Calculated properties

Formula & Space group & Case & Functional & Remark & Specific surface energy [J/m^2] \\
\hline
(10$\bar{1}$1)-oriented D019 WIr$_3$ surface & P6$_3$/mmc, no. 194 & 12.9 Å film & PBEsol & - & 3.68 \\
(110)-oriented TiTa$_2$ surface & I4/mmm, no. 139 & 9.3 Å film & PBEsol+SOC & - & 2.33 \\
Mn5Co & P-62m & (10-10) surface, 14.7 Å film & PBEsol & - & 3.64 \\
(100)-oriented Mg$_4$Bi$_2$N surface & I4/mmm, no. 139 & 6.5 Å film & PET-OMat-S (machine-learned potential) & - & 0.59 \\
SrPb2F6 & Immm & (100) surface, 8.3 Å film & r2SCAN & - & 0.38 \\
(10$\bar{1}$0)-oriented Ba$_2$LaAg$_6$ surface & P6/mmm, no. 191 & 21.6 Å film & r2SCAN & - & 0.70 \\
(110)-oriented Ba$_2$SrMg surface & P4mm, no. 99 & 15.0 Å film & r2SCAN+SOC & doubtful: it includes the strain energy of another functional's geometry & 0.37 \\
(11$\bar{2}$0)-oriented BaTiF$_6$ surface & R$\bar{3}$m, no. 166 & 14.8 Å film & r2SCAN+D3(BJ)+SOC & doubtful: it includes the strain energy of another functional's geometry & 0.36 \\
(110)-oriented Ti$_3$CuZn$_2$ surface & P4/mmm, no. 123 & 3.9 Å film & r2SCAN+D3(BJ) & - & 2.19 \\
Ag4TeSe5 & I4/m & (110) surface, 6.2 Å film & r2SCAN+SOC & doubtful: it includes the strain energy of another functional's geometry & 0.45 \\
(100)-oriented BeCN$_2$ surface & I$\bar{4}$m2, no. 119 & 14.8 Å film & PET-MAD-S 1.6 (machine-learned potential) & - & 0.37 \\
(010)-oriented IrRh surface & Pmmn, no. 59 & 11.4 Å film & r2SCAN+SOC & - & 2.89 \\
(10$\bar{1}$0)-oriented Sc$_3$PdAl$_3$Si$_2$ surface & P$\bar{6}$2m, no. 189 & 17.1 Å film & WC & doubtful: it includes the strain energy of another functional's geometry & 1.58 \\
RbAgInCl6 & C2 & (100) surface, 6.9 Å film & PET-OMat-S (machine-learned potential) & - & 0.08 \\
(010)-oriented Mg$_2$GeSiO$_6$ surface & P2$_1$/c, no. 14 & 7.6 Å film & PBEsol+D3(BJ) & doubtful: it includes the strain energy of another functional's geometry & 2.21 \\
Mg2ZrTi & P4mm & (110) surface, 10.5 Å film & LDA & doubtful: it includes the strain energy of another functional's geometry & 1.42 \\
(111)-oriented antifluorite Mg$_2$C surface & - & 9.4 Å film & WC & doubtful: it includes the strain energy of another functional's geometry & 0.95 \\
CoPdNi & C2/m & (100) surface, 21.3 Å film & r2SCAN+rVV10 & - & 2.26 \\
(10$\bar{1}$0)-oriented IrAl$_6$Si$_2$ surface & P$\bar{6}$2m, no. 189 & 17.3 Å film & PBEsol & - & 1.05 \\
(010)-oriented W$_3$Mo$_2$Ni surface & Amm2, no. 38 & 9.7 Å film & r2SCAN & - & 3.29 \\
(001)-oriented CoNi surface & C2/m, no. 12 & 15.1 Å film & MACE-MPA-0 (machine-learned potential) & - & 2.35 \\
(001)-oriented TiNb surface & P4/nmm, no. 129 & 12.8 Å film & PET-OMat-S (machine-learned potential) & - & 1.45 \\
MnN & I4/m & (110) surface, 10.5 Å film & HSE06 & doubtful: it includes the strain energy of another functional's geometry & 0.92 \\
(11$\bar{2}$0)-oriented YAgAl$_4$Ge$_2$ surface & R$\bar{3}$m, no. 166 & 10.5 Å film & r2SCAN & - & 1.07 \\
(010)-oriented AuSnSbTe$_3$ surface & P2$_1$/m, no. 11 & 4.3 Å film & HSE06 & doubtful: it includes the strain energy of another functional's geometry & 0.10 \\
(010)-oriented Sc$_6$NiGa$_5$ surface & Cmmm, no. 65 & 13.9 Å film & BEEF-vdW & doubtful: it includes the strain energy of another functional's geometry & 1.18 \\
(11$\bar{2}$0)-oriented CaMg$_5$P$_4$ surface & P$\bar{3}$m1, no. 164 & 4.2 Å film & PET-MAD-S 1.6+D3(BJ) (machine-learned potential) & - & 1.05 \\
(101)-oriented Pt$_3$Ag$_2$ surface & I4/mmm, no. 139 & 8.3 Å film & HSE06 & doubtful: it includes the strain energy of another functional's geometry & 1.40 \\
(110)-oriented Pd$_5$Ag$_4$Zn surface & P4/mmm, no. 123 & 8.0 Å film & HSE12 & doubtful: it includes the strain energy of another functional's geometry & 1.14 \\
(001)-oriented ZrInSn surface & Cmcm, no. 63 & 8.3 Å film & PBEsol & - & 1.30 \\
Ta5Rh & Cmmm & (010) surface, 20.3 Å film & MS-PBEl & doubtful: it includes the strain energy of another functional's geometry & 2.91 \\
MoGe2 & P6222 & (0001) surface, 13.5 Å film & LDA & doubtful: it includes the strain energy of another functional's geometry & 1.67 \\